DFT results

BaPbHf2O6 [P4/mmm], +4.5% shear strain between [110] and [001] by PBEsol => strain energy 7.127 meV/atom, τ_shear 3.608 GPa
CSi11 [C2, monoclinic] by PET-OMat-S (machine-learned potential) => formation energy from the elements 0.08 eV/atom
Ti4GeSi7 [C2, monoclinic] by rev-vdW-DF2 => D(E) averaged from about 0.4 eV below to about 0.4 eV above EF 0.347 states/eV per atom
Mn2Fe4CdGe [R-3m] by MACE-MPA-0 (machine-learned potential) (remark: without LO-TO splitting) => highest phonon wavenumber at q = 0 (without LO–TO splitting) 276 cm^-1
Hf5Ni9As7 [Amm2] by PBE => lattice parameter a 3.832 Å, unit-cell parameter b 25.35 Å, cell length c 6.351 Å
NiAs-type titanium monoantimonide by PBEsol => lattice parameter a 3.981 Å, cell length c 6.210 Å, ρ 6.610 g/cm^3, mean nearest-neighbour distance 2.774 Å [lab value: a = 4.07 Å (NiAs type, X-ray diffraction)]
Al5Ga2As7 [C2, monoclinic], under biaxial strain of -3% in the (100) plane by PET-OMat-S+D3(BJ) (machine-learned potential) => strain energy 15.47 meV/atom, average in-plane stress (tensile positive) -3.750 GPa
aluminum monophosphide [P6_3mc, hexagonal], in the AlAs lattice by HSE06@PBE => calculated direct gap Eg,dir 2.892 eV [lab value: unstrained AlP (zincblende, F-43m): smallest direct gap = 3.63 eV (4 K, optical)]
GaP [F-43m], on the lattice of InP by HSE06 => calculated direct gap Eg,dir 0.494 eV [lab value: unstrained GaP (zincblende, F-43m): smallest direct gap = 2.78 eV (300 K, at zone centre)]
ZnCaO2 [P-4m2, tetragonal], under biaxial strain of -1.5% in the (001) plane by MACE-MPA-0+D3(BJ) (machine-learned potential) => frequency of the lowest Γ-point optical mode (negative values denote imaginary frequencies) 193.6 cm^-1
AsVSe4, 2D sheet, in the AsNbSe4 lattice by LDA => D(E) averaged from about 0.2 eV below to about 0.2 eV above EF 0.387 states/eV per atom
SnZnO2 [P2_1/m, monoclinic] by vdW-DF-cx => calculated direct gap Eg,dir 1.787 eV